Fe3Cr (space group #59) by PBEsol -> density 8.979 g/cm³, mean distance to the nearest neighbour 2.404 Å, lattice constant a 3.899 Å, lattice constant b 4.899 Å, lattice constant c 4.251 Å, mean distance from the Fe site to its 12 nearest neighbours 2.430 Å